Computed values

When TaVB₄(112̄0) surface (P6/mmm, hexagonal) (4.6 Å film) is calculated with DFT-r2SCAN, the work function is 5.3 eV. When Co₂ZnSi(110) surface (Fm3̄m, cubic) (7.9 Å film) is calculated with DFT-PBEsol, the work function is 5.1 eV.